First-principles data

The initial uptake of bis(cyclopentadienyl)dihydridomolybdenum after the inhibitor bis(dimethylamino)dimethylsilane (100 Pa; a layer with a one-molecule gap in each cell wherever it stays) on bare TiN(100) versus amorphous Al$_{2}$O$_{3}$ with 7.2 OH per nm² (precursor gas at 10 Pa) was studied in transition-state theory on r²SCAN+rVV10 (no better than guessing on published processes) (remark: this method missed its lab check on sticking probabilities; first steps on ideal surfaces, not a film's selectivity; one patch of a glass that a learned potential made; the slab has a lower form; this approach missed its lab check on selectivity; uptake on TiN(100) may be too high), where its log10 of the uptake rate on TiN(100) over that on Al2O3 (150 °C) equals 15.8.
An In atom (bonded to 5 O; 2.85 Å from the defect) at interstitial H (charge +1; as a hydroxyl; nearest metals Zn at 2.3 Å, Zn at 2.3 Å, Zn at 2.5 Å, In at 2.6 Å and In at 2.7 Å) in amorphous In-Ga-Zn oxide (In:Ga:Zn = 3:1:2) was studied in r²SCAN (remark: not checked against measurements; a learned potential made the glass; without the cell's charged background, about 0.2 eV higher per unit of positive charge; with the core hole its sign may differ), where its initial-state In 1s binding-energy shift (relative to its element's mean in the defect-free film) equals 0.00 eV and its initial-state In 1s binding-energy shift (relative to the same atom without the defect) equals 0.01 eV.
Within r²SCAN-D4//ωB97X-D3(BJ), dissociative ionization of gas-phase NbFCl$_{3}$ by electron impact to give NbFCl$_{2}$⁺ + Cl + 2e⁻ (remark: not checked against measurements) is found to have a thermochemical threshold energy at 0 K of 12.23 eV.
Within r²SCAN+rVV10//rev-vdW-DF2, CH$_{2}$* → CH* + H* on the Si-terminated CoSi$_{2}$(111) surface (remark: not checked against measurements) is found to have a reaction energy (each species adsorbed separately) of 0.64 eV.